DFT results

compound  symmetry  method  remark  result
tetragonal CuGaAl  P4/nmm  r²SCAN  -  unscreened free-electron (Drude) plasma energy 8.02 eV; lowest bare plasma energy over all polarisations 7.68 eV; energy of the lowest plasmon mode 14.97 eV; localized surface plasmon resonance quality factor −ε1/ε2 at 633 nm 0.02; total solar absorptance of an opaque surface 27 %; VLT (10 nm film) 22 %
Cu4MnCl6F  F-43m  r2SCAN+U  -  local magnetic moment on Cu -0.18 Bohr magnetons; local magnetic moment on Mn 4.42 Bohr magnetons
Cs2KLaF6  P21/c  r²SCAN  -  splitting of the top two valence bands 0.00 eV
Zr2MoCu  Fm-3m  r²SCAN  -  CIELAB lightness L* 82; color coordinate a* 3; b* coordinate in CIELAB colour space 12; metric chroma C*ab 12
trigonal YAl2Ge2  P-3m1  r²SCAN  -  average net Bader charge per Y atom 1.65 e; average net Bader charge per Al atom 1.73 e; average net Bader charge per Ge atom -2.55 e
RaCeO3  Imma  r²SCAN  -  average Bader volume per Ra atom 27.5 Å³; average Bader volume per Ce atom 15.4 Å³; average Bader volume per O atom 15.3 Å³
tetragonal RbAg2SbS4  I-42m  r2SCAN+rVV10  -  effective mass of holes in the a–b plane 0.54 m_e; hole mass parallel to the c-axis 0.99 m_e
orthorhombic Ti5Co  Cmcm  r²SCAN  -  shortest Ti–Co bond length 2.38 angstrom; distance between nearest titanium atoms 2.58 angstrom
tetragonal ZrTiN2  I41/amd  r²SCAN  -  ρλ product along the least favorable axis 7.86 ×10⁻¹⁶ Ω m²
monoclinic CaSn2Br6  C2/m  r2SCAN+rVV10 shifted to the HSE06 gap  -  n (λ = 589 nm, E at 22° to c) 2.26; index of refraction at 589 nm along a principal axis tilted 19° from a 2.35; refractive index for 589 nm light polarised parallel to the b-axis 2.37
orthorhombic CaMg4Ir  Pmma  r²SCAN  -  bare plasma frequency ωpl 3.84 eV; square root of the mean-square Fermi velocity 5.03 ×10⁵ m/s; ρ0 × λ 18.7 ×10⁻¹⁶ Ω m²; lowest free-carrier plasma energy 2.92 eV; largest principal plasma frequency 4.28 eV; ρλ along the most favorable axis 15.5 ×10⁻¹⁶ Ω m²
hexagonal La3RhGa3Sn2  P-62m  r²SCAN  -  CIELAB lightness L* 76; color coordinate a* 3; b* coordinate in CIELAB colour space -1; metric chroma C*ab 3
tetragonal LaAcBiN  P4/nmm  r2SCAN+rVV10  -  calculated smallest direct band-gap energy Eg,dir 0.10 eV; calculated band-gap energy (incl. SOC) 0.00 eV
NbSn2  P6222  r²SCAN  -  interband imaginary permittivity ε″ at 3 eV 18; interband imaginary permittivity ε″ at 5 eV 21
orthorhombic CsAsH2  Pmmn  r2SCAN+rVV10  -  cell volume per atom 27.2 Å^3/atom
orthorhombic ZrFe6Al6  Immm  r²SCAN  -  local magnetic moment on Zr -0.18 Bohr magnetons
tetragonal Cr3MnNi12  P4/mmm  r²SCAN  -  ΔEf -0.03 eV/atom
orthorhombic Cs2Ag2ZrS4  C222  r²SCAN  -  bandgap (r2SCAN, SOC not included) 2.51 eV
orthorhombic Ca2Hg  Pnma  r²SCAN  -  G-modulus 13.0 GPa; modulus of elasticity 34.1 GPa; Poisson ratio (ν) 0.31; density ρ 4.98 g/cm³; bulk modulus of elasticity 30.2 GPa; universal anisotropy index (5G_V/GR + KV/KR − 6) 1.5
MgNi5As2  Immm  r²SCAN  -  N_3d(EF) of Ni in states/(eV·Ni atom) 0.69; N_4s(EF) of As in states/(eV·As atom) 0.031; N_4p(EF) of As in states/(eV·As atom) 0.41
monoclinic KMoO3F  P21/m  r2SCAN shifted to the HSE06 gap  -  optical absorption edge at 1 μm⁻¹ (direct transitions only) 4.78 eV; calculated absorption onset relative to the band gap 0.01 eV; optical absorption edge at 10 μm⁻¹ (direct transitions only) 4.86 eV; direct-transition absorption coefficient α(589 nm) 0.00 per μm; maximum theoretical PV efficiency for a 0.5-micrometer-thick absorber (direct absorption only) 0.0 %
tetragonal Cs2YbIBrCl2  I4mm  r2SCAN shifted to the HSE06 gap + spin-orbit coupling  -  n(0) 1.71; optical dielectric constant 2.93; index of refraction at 589 nm 1.76; optical anisotropy Δn in the long-wavelength limit 0.001; Δn at 589 nm 0.012; optical absorption edge at 1 μm⁻¹ (direct transitions only) 2.76 eV
rhombohedral Rb2CaP2O6  R-3m  r2SCAN + spin-orbit coupling  -  r2SCAN gap with SOC 5.55 eV
hexagonal Nd2OSeF2  P63/m  r²SCAN  4f levels left out  E_above_hull 0.0 meV atom⁻¹; density ρ 6.52 g/cm³